The removal of one surface atom as HfBr4(g) on bromine-modified amorphous HfO₂ in which 6.7 out of 6.7 OH per nm² have been substituted by Br (1.20 nm^2 surface supercell) was studied in rev-vdW-DF2//r²SCAN+rVV10 (remark: not checked against measurements; a rebuilt layer, which a real surface needn't reach; an upper bound; one patch of a glass that a learned potential made), where its removal energy (at the easiest site found, with any ligands taken from the surface) equals 3.32 eV. Within HSE06//r²SCAN+rVV10, the removal of one surface atom as SiH(g) on Si0.5Ge0.5(100)-(2×1), with one H on each dimer atom, after adsorbing 3.3 O per nm² (1.23 nm² cell) (remark: not checked against measurements; a rebuilt layer, which a real surface needn't reach; an upper bound; one random arrangement of the alloy) is found to have a removal energy (at the easiest site found, with any ligands taken from the surface) of 6.43 eV. Within RPBE//r²SCAN+rVV10, the removal of one surface atom as MgF2(g) on initially clean MgO(100) with 11.4 adsorbed HF molecules per nm² (1.41 nm^2 surface supercell) (remark: not checked against measurements; a rebuilt layer, which a real surface needn't reach; an upper bound) is found to have a removal energy (at the easiest site found, with any ligands taken from the surface) of 4.31 eV. The removal of one surface atom as AlF(g) on F/Al(100) with 3.1 F atoms nm⁻² adsorbed on the originally clean surface (1.27 nm^2 surface supercell) was studied in RPBE//r²SCAN+rVV10 (remark: not checked against measurements; a rebuilt layer, which a real surface needn't reach; an upper bound), where its removal energy (at the easiest site found, with any ligands taken from the surface) equals 1.73 eV. The removal of one surface atom as H2O(g) on hydroxylated α-Al₂O₃(0001) with 15.3 bridging OH/nm², after adsorption of 4.4 HCl/nm² (1.37 nm^2 surface supercell) was studied in RPBE//r²SCAN+rVV10 (remark: not checked against measurements; an upper bound), where its removal energy (at the easiest site found, with any ligands taken from the surface) equals 0.85 eV. The removal of one surface atom as Cu(g) on N/Cu(111) with 18.2 N atoms nm⁻² adsorbed on the originally clean surface (0.66 nm^2 surface supercell) was studied in rev-vdW-DF2//r²SCAN+rVV10 (remark: not checked against measurements; a rebuilt layer, which a real surface needn't reach; an upper bound), where its removal energy (at the easiest site found, with any ligands taken from the surface) equals 3.35 eV. The removal of one surface atom as SiF4(g) on Si(100)-(2×1) slab with one H per dimer atom, after 5.1 HF molecules per nm² are adsorbed (1.18 nm^2 surface supercell) was studied in HSE06//r²SCAN+rVV10 (remark: not checked against measurements; a rebuilt layer, which a real surface needn't reach; an upper bound), where its removal energy (at the easiest site found, with any ligands taken from the surface) equals 0.68 eV. The removal of one surface atom as CH2(g) on clean C(100)-(2×1) surface of diamond, with symmetric dimers, after uptake of 2.0 H atoms/nm² (1.01 nm^2 surface supercell) was studied in RPBE//r²SCAN+rVV10 (remark: not checked against measurements; an upper bound; its electronic state is in doubt; r2SCAN+rVV10's magnetism here may be an artefact), where its removal energy (at the easiest site found, with any ligands taken from the surface) equals 9.85 eV. Within r²SCAN+rVV10, the removal of one surface atom as AlH3(g) on bare RuAl(110) following hydrogen adsorption, 12.0 × 10¹⁴ cm⁻² H added (1.00 nm^2 surface supercell) (remark: not checked against measurements; an upper bound; r2SCAN+rVV10's magnetism here may be an artefact) is found to have a removal energy (at the easiest site found, with any ligands taken from the surface) of 6.86 eV. The removal of one surface atom as GeBr(g) on Br/Ge(100), coverage 3.1 Br nm⁻², adsorbed on the clean p(2×2) buckled-dimer reconstruction (1.28 nm^2 surface supercell) was studied in RPBE//r²SCAN+rVV10 (remark: not checked against measurements; an upper bound), where its removal energy (at the easiest site found, with any ligands taken from the surface) equals 3.15 eV. Within RPBE//r²SCAN+rVV10, the removal of one surface atom as NO(g) on bare TiN(100) following oxygen adsorption, 8.4 × 10¹⁴ cm⁻² O added (0.71 nm^2 surface supercell) (remark: not checked against measurements; a rebuilt layer, which a real surface needn't reach; an upper bound; the slab may be too thin) is found to have a removal energy (at the easiest site found, with any ligands taken from the surface) of 4.10 eV. The removal of one surface atom as TiF4(g) on (101)-oriented anatase-phase TiO₂ with HF adsorbed on its previously bare surface at an areal density of 3.4 nm⁻² (1.16 nm^2 surface supercell) was studied in RPBE//r²SCAN+rVV10 (remark: not checked against measurements; a rebuilt layer, which a real surface needn't reach; an upper bound), where its removal energy (at the easiest site found, with any ligands taken from the surface) equals 2.14 eV.